Simulation summary

| Formula | Case | Functional | Remark | Energy change for the same dissociation from isolated reactants to the lowest-energy product found, in any bonding arrangement [eV] |
|---|---|---|---|---|
| bare (100) surface of Si0.5Ge0.5, p(2×2) reconstructed with tilted dimers | etch step CCl4(g) → CCl2 (near the surface, with no covalent bond to it) + Cl (on 1 Ge) + Cl (on 1 Si) (CCl4 breaking its C-Cl bond), 1.22 nm² surface cell | HSE06-D3(BJ)//r2SCAN+rVV10 | not checked against measurements; one random arrangement of the alloy | -3.67 |
| amorphous Al2O3 slab carrying 7.2 F atoms per nm² of surface | etch step HBr(g) → Br (on 1 Al) + H (on 1 O), with the surface's O-Al and O-Al parted (HBr splitting its H-Br bond, starting over Al and O), 1.11 nm² surface cell | rev-vdW-DF2//r2SCAN+rVV10 | not checked against measurements; one patch of a glass that a learned potential made; other bonds change too; the surface is metastable, as it has a lower form | -1.33 |